Within transition-state theory on rev-vdW-DF2//r²SCAN+rVV10 (no better than guessing on published processes), the initial uptake of (cyclopentadienyl)indium with no inhibitor on bare TiN(100) versus amorphous SiO2 with 4.1 OH per nm² (precursor at 10 Pa) (remark: this method missed its lab check on sticking probabilities; first steps on ideal surfaces, not a film's selectivity; one patch of a glass that a learned potential made; the limits are for a further step that takes 1 s or no time; the reference surface relaxed to a lower form; the slab has a lower form; this approach missed its lab check on selectivity; uptake on TiN(100) may be too low) is found to have a log₁₀ of uptake rate on TiN(100) over SiO₂ (lower limit, 150 °C) of -2.3, a log₁₀ of uptake rate on TiN(100) over SiO₂ (lower limit, 250 °C) of -4.4, a log₁₀ of uptake rate on TiN(100) over SiO₂ (lower limit, 350 °C) of -5.8, a log10 of the TiN(100)/SiO₂ uptake rate ratio, upper limit, at 150 °C of 1.1, a log10 of the TiN(100)/SiO₂ uptake rate ratio, upper limit, at 250 °C of 0.8 and a log10 of the TiN(100)/SiO₂ uptake rate ratio, upper limit, at 350 °C of 0.5.